compound & symmetry & case & theory & remark & result \\
\hline
Rh5AuIn4 & P4/mmm & Pd substituting for Rh (next to 8 In and 6 Rh), 1 in 20 & N12 & - & density of states within about 0.4 eV of the Fermi energy 0.553 states/eV per atom \\
As1 Cr1 Pd1 (10$\bar{1}$0) & P$\bar{6}$2m, hexagonal & film 22.4 angstroms in thickness & DFT (PBEsol) & - & magnetization M 0.99 Bohr magnetons per atom \\
Cr1 Fe3 Ta2 & R$\bar{3}$m, rhombohedral & neutral Fe-on-Cr antisite, vs. pure elements, 24 atoms/cell & hybrid DFT (HSE06) & doubtful: it includes the strain energy of another functional's geometry & energy of formation -0.91 eV \\
Pt7 Rh3 (100) & C2/m, monoclinic & film 6.9 angstroms in thickness & r2SCAN+SOC & - & WF 4.71 eV \\
Al1 Hf8 (101) & I4/mmm, tetragonal & film 7.8 angstroms in thickness & DFT (r2SCAN) & - & WF 3.58 eV \\
Ca1 Cu1 Sb1 (11$\bar{2}$0) & P6$_3$/mmc, hexagonal & film 8.8 angstroms in thickness & HLE17 & - & ionization potential 4.72 eV \\
ScCuSnS3 & Cmc21 & (110) surface, 3.6 Å film & TM & - & ionization potential 5.04 eV \\
Al8 Mo2 W1 & C2/m, monoclinic & - & BLYP & - & calculated energy band gap 0.00 eV \\
Al1 Cu1 In4 O8 & F$\bar{4}$3m, cubic & neutral vacant In site, supercell size: 28 atoms & DFT (r2SCAN) & - & density of states within about 0.4 eV of the Fermi energy 0.145 states/eV per atom; degree of spin polarisation around E$_F$ -91.54 %; M$_{tot}$ per cell 3 μB; maximum local spin moment 0.856 μB \\
hexagonal magnesium boron nitride & - & Rh atom occupying a Mg lattice site (3-fold site), site fraction 1/24 & DFT (r2SCAN) & - & M$_{tot}$ per cell 1 μB; maximum local spin moment 0.570 μB \\
Mg3 Pd2 Ru1 Sn3 (10$\bar{1}$0) & P$\bar{6}$2m, hexagonal & film 6.6 angstroms in thickness & r2SCAN+SOC & doubtful: it includes the strain energy of another functional's geometry & γ$_{surf}$ 1.09 J/m² \\
C1 Co1 Zr1 (10$\bar{1}$0) & P$\bar{6}$2m, hexagonal & film 15.4 angstroms in thickness & r2SCAN+rVV10 & - & calculated energy band gap 0.00 eV \\